DFT results

According to DFT (r2SCAN), Rb2Ta(IO3)6 (R-3) has a density of states at the Fermi energy including spin-orbit interaction of 0.24 per eV per atom.

According to DFT (r2SCAN), Ta₂Co₃Ga (P6₃/mmc) has a density of states at the Fermi energy including spin-orbit interaction of 0.76 per eV per atom.

According to DFT (r2SCAN), Sc₆SnSi₂ (Immm) has a density of states at the Fermi energy including spin-orbit interaction of 0.64 per eV per atom.

At the DFT (r2SCAN) level, Sr₂IrAu₃Ge₄ (P4̄m2) shows a density of states at the Fermi energy including spin-orbit interaction of 0.48 per eV per atom.

At the DFT (r2SCAN) level, Ni3MoTe4 (P-43m) shows a density of states at the Fermi energy including spin-orbit interaction of 0.68 per eV per atom.

According to DFT (r2SCAN), Hf₂MnFe (Fm3̄m) has a density of states at the Fermi energy including spin-orbit interaction of 0.97 per eV per atom and an E_coh with spin-orbit coupling of 5.04 eV/atom.

At the r2SCAN+rVV10 level, K3Cu2PuCl9 (C2/m) shows a density of states at the Fermi energy including spin-orbit interaction of 0.31 per eV per atom.

At the r2SCAN+rVV10 level, Y₄Sb₂AsS (P2/m) shows a density of states at the Fermi energy including spin-orbit interaction of 0.24 per eV per atom.